First-principles data

compound; system; method; remark; electronic adsorption energy ΔE_ads, exothermic negative [eV]
Si(nPr)Cl3 adsorbed on α-cristobalite SiO2(101) with 4.9 single silanols per nm²; non-dissociative adsorption, θ = 0.61 nm⁻²; r2SCAN+rVV10; this method missed its lab check; -0.62